Crystal  Case  Functional  Remark  Infrared intensity per cell for polarization perpendicular to the surface [km/mol]
Si(001)-(2×1):H surface (termination intact outside the sites involved)  band of the Ge-H stretch of GeH2 bonded to two Si (the lower in wavenumber of 2 such; one mode per cell) at the reacting site before the step Cl* + H* → HCl(g) (with one atom from each of two neighbouring top atoms that aren't dimerised (SiH-Cl and GeH-H); each site atom also has an outer H), cell area 2.4 nm²  DFT-PBEsol  not checked against measurements  5.3
β-Si3N4(0001) with 6.0 NH2 and 6.0 NH per nm²  band of the antisymmetric N-H stretch of NH2 bonded to Si (one mode per cell) at the reacting site before the step N-HfCl3* + NH3 → N-HfCl2(NH2)* + HCl (earlier: HfCl4 binds at N-H and loses Cl as HCl), 1.5 nm² cell  r2SCAN+rVV10  not checked against measurements  1.5
α-cristobalite SiO<sub>2</sub>(101) surface with 4.9 single silanol groups per nm²  band of the Si-O stretch of O bonded to Hf and Si (mixed with the Hf-O stretch of O bonded to Hf and Si; one mode per cell) at the reacting site after the step Hf-O-H* + ZrCl4 → Hf-O-ZrCl3* + HCl (earlier: HfCl4 binds at O-H and loses Cl as HCl, then H2O replaces the grafted group's Cl with OH, releasing HCl (three times)), cell area 1.6 nm²  rev-vdW-DF2  not checked against measurements; the product may have lower forms  260
hydroxylated α-Al<sub>2</sub>O<sub>3</sub>(0001) surface with 15.3 bridging OH groups per nm²  band of the bend of OH bonded to two Al (the highest in wavenumber of 4 such; 6 modes per cell) at the reacting site before the step O-H* + O-MoF5* → (O)2MoF4* + HF (earlier: MoF6 binds at O-H and loses F as HF), cell area 1.4 nm²  rev-vdW-DF2  not checked against measurements  58